Q: What does DD-PBE0 on HSE06 geometries give for a Ti–Li defect pair (Ti_Ga–Li_Ga) in beta-Ga2O3 (space group C2/m) (charge 0, spin 1/2, on the Ga site with 4 O at a mean 1.84 Å and the Ga site with 6 O at a mean 2.00 Å, about C1 symmetry, nucleus: Ga with 4 O at 1.82 to 1.89 Å, 1.89 Å from the atom with the most spin) (remark: the isotropic part lacks core polarization)?
A: The ⁶⁹Ga isotropic hyperfine coupling is -81.5 MHz and the Ga-69 dipolar hyperfine constant A_dip (A∥ = A_iso + 2A_dip) is 1.36 MHz.

Q: What does DD-PBE0 on HSE06 geometries give for a Sn–O defect pair (Sn_Ga–O_As) in zinc-blende GaAs (charge +1, spin 1/2, about C3v symmetry, nucleus: Ga with 4 As at 2.44 to 2.47 Å, 4.15 Å from the atom with the most spin, mean of 3 alike) (remark: this charge is never the stable one; the isotropic part lacks core polarization)?
A: The ⁶⁹Ga isotropic hyperfine coupling is 21.8 MHz and the Ga-69 dipolar hyperfine constant A_dip (A∥ = A_iso + 2A_dip) is 6.45 MHz.

Task: estimate the r²SCAN on HSE06 geometries result for Mn on Ga's site next to a vacancy of N in wurtzite GaN (space group P63mc) (charge 0, spin 5/2, about Cs symmetry, nucleus: Ga with 4 N at 1.91 to 1.96 Å, 3.19 Å from the atom with the most spin, mean of 2 alike) (remark: the isotropic part lacks core polarization; in a test radical the isotropic part was over 25% off the all-electron value).
Answer: ⁶⁹Ga isotropic hyperfine coupling 9.67 MHz and Ga-69 dipolar hyperfine constant A_dip (A∥ = A_iso + 2A_dip) 0.69 MHz

Task: estimate the PBEsol on HSE06 geometries result for a Ga–As defect pair (Ga_Si–As_Si) in α-quartz SiO2 (space group P3221) (charge -1, spin 1/2, about C1 symmetry, nucleus: Ga with 4 O at 1.80 to 1.82 Å, part of the defect, 3.25 Å from the atom with the most spin) (remark: this charge is never the stable one; the isotropic part lacks core polarization).
Answer: ⁶⁹Ga isotropic hyperfine coupling 83.6 MHz and Ga-69 dipolar hyperfine constant A_dip (A∥ = A_iso + 2A_dip) 3.88 MHz

Q: What does HSE06 give for S on P's site next to a vacancy of Ga in zinc-blende GaP (space group F-43m) (charge 0, spin 1, about C3v symmetry, nucleus: Ga with 4 P at 2.36 to 2.38 Å, 2.36 Å from the atom with the most spin, mean of 6 alike) (remark: rough, as it's sensitive to the k-mesh; the isotropic part lacks core polarization)?
A: The ⁶⁹Ga isotropic hyperfine coupling is -10.8 MHz and the Ga-69 dipolar hyperfine constant A_dip (A∥ = A_iso + 2A_dip) is 3.18 MHz.